Compound & System & Theory & Shortest bond length between an N atom of the adsorbate and an Rh atom of the surface [Å] \\
\hline
N$_{2}$H$_{4}$ on the bare rhodium (111) surface & adsorbed as the whole molecule, 1.01 per square nanometre & RPBE & 2.19 \\